Ta<sub>2</sub>NbMoSe<sub>8</sub> in P-6m2, No. 187, Bi-on-Ta substitution, with 25% bismuth; optB88-vdW; electronic DOS in a window of about ±0.4 eV centered on the Fermi energy 0.534 states/eV per atom
Hf<sub>5</sub>Si<sub>3</sub> in P6<sub>3</sub>/mcm, No. 193, Ni-on-Si substitution, 1 in every 12 substituted; r2SCAN meta-GGA; electronic DOS in a window of about ±0.4 eV centered on the Fermi energy 0.523 states/eV per atom
Pd2InGa in P4/mmm; v2-sregTM; electronic DOS in a window of about ±0.4 eV centered on the Fermi energy 0.340 states/eV per atom
Zr<sub>2</sub>InN in P6<sub>3</sub>/mmc, No. 194, Na-on-Zr substitution, 1 in every 16 substituted; HISS; electronic DOS in a window of about ±0.4 eV centered on the Fermi energy 0.284 states/eV per atom
Ba2ScIrO6 in Fm-3m; r2SCAN+rVV10; electronic DOS in a window of about ±0.4 eV centered on the Fermi energy 0.284 states/eV per atom; spin polarization ratio near the Fermi energy -80.77 %; largest local magnetic moment (spin contribution) 0.942 Bohr magnetons
YRhP in I4<sub>1</sub>md, No. 109; HISS; electronic DOS in a window of about ±0.4 eV centered on the Fermi energy 0.356 states/eV per atom
Pd<sub>6</sub>MnNiS<sub>8</sub> in P2/m, No. 10; DFT (PBEsol); electronic DOS in a window of about ±0.4 eV centered on the Fermi energy 0.294 states/eV per atom; spin polarization ratio near the Fermi energy -33.09 %; largest local magnetic moment (spin contribution) 3.522 Bohr magnetons; E<sub>mix</sub> (ref. Pd<sub>3</sub>NiS<sub>4</sub> and Pd<sub>3</sub>MnS<sub>4</sub>, both P42/m) 0.621 meV per atom
Zr<sub>5</sub>TaCoGa<sub>2</sub> in Ama2, No. 40, far configuration; HSE06 hybrid DFT; electronic DOS in a window of about ±0.4 eV centered on the Fermi energy 0.756 states/eV per atom
YbMgSi in Pnma; optB86b-vdW; electronic DOS in a window of about ±0.4 eV centered on the Fermi energy 0.159 states/eV per atom
La2Ag2Sn3 in P21/m, neutral Sn vacancy (6-fold site), 28-atom cell; SG4; electronic DOS in a window of about ±0.4 eV centered on the Fermi energy 0.398 states/eV per atom
Nb<sub>6</sub>VPt in I4/mmm, No. 139, neutral missing vanadium atom, cell size N<sub>atoms</sub> = 32; r2SCAN meta-GGA; electronic DOS in a window of about ±0.4 eV centered on the Fermi energy 0.928 states/eV per atom
La<sub>2</sub>Pt<sub>4</sub>AlGe<sub>3</sub> in P-4m2, No. 115; HSE06 hybrid DFT; electronic DOS in a window of about ±0.4 eV centered on the Fermi energy 0.434 states/eV per atom
Sr2Ni3 in Cmce; DFT-LDA; electronic DOS in a window of about ±0.4 eV centered on the Fermi energy 0.757 states/eV per atom
Sr<sub>5</sub>Tl<sub>3</sub> in Fmmm, No. 69, neutral missing Tl atom (site 1 of 3), cell size N<sub>atoms</sub> = 32; r2SCAN+SOC; electronic DOS in a window of about ±0.4 eV centered on the Fermi energy 0.933 states/eV per atom
URe2 in P63/mmc; r2SCAN meta-GGA; electronic DOS in a window of about ±0.4 eV centered on the Fermi energy 1.650 states/eV per atom
WMoRu4Ir2 in Amm2; r2SCAN+SOC; electronic DOS in a window of about ±0.4 eV centered on the Fermi energy 0.674 states/eV per atom